Calculated properties

compound & case & method & remark & result \\
\hline
formation of 2 H* from surface-bound H$_{2}$ on the (0001) facet of Ru with an adlayer of 1.9 acetylacetonate ligands per nm² & 1.59 nm² cell, acac: acetylacetonate & rev-vdW-DF2 & - & H-H distance in the transition state (breaking bond) 1.17 Å; magnitude of the transition state's imaginary frequency (rigid slab) 789 cm-1; net Bader charge on the adsorbate in the transition state -0.13 e; zero-point correction to the forward barrier -0.08 eV \\
ALD surface step H$_{2}$* + F* → HF* + H* on Mo(110) with 7.1 nm⁻² of preadsorbed F & 1.12 nm² cell & rev-vdW-DF2 & the layer rearranges into a higher form than its reference, and a lower one may exist & H-H distance in the transition state (breaking bond) 1.02 Å; H-F distance in the transition state (forming bond) 1.18 Å; magnitude of the transition state's imaginary frequency (rigid slab) 672 cm-1; net Bader charge on the adsorbate in the transition state -0.58 e; zero-point correction to the forward barrier -0.04 eV \\
H$_{2}$* + F* → HF* + H* on tetragonal MoSi$_{2}$ (112), Si-terminated surface & - & rev-vdW-DF2 & - & H-H distance in the transition state (breaking bond) 0.99 Å; H-F distance in the transition state (forming bond) 1.23 Å; magnitude of the transition state's imaginary frequency (rigid slab) 806 cm-1; net Bader charge on the adsorbate in the transition state -0.80 e; zero-point correction to the forward barrier 0.04 eV \\
the reaction H2* → 2 H* on Rh(111) precovered with 13.9 H per nm² & 1.01 nm² cell & rev-vdW-DF2 & the saddle is mainly another motion than the bond's breaking & H-H distance in the transition state (breaking bond) 0.99 Å; magnitude of the transition state's imaginary frequency (rigid slab) 110 cm-1; net Bader charge on the adsorbate in the transition state 0.03 e; zero-point correction to the forward barrier -0.02 eV \\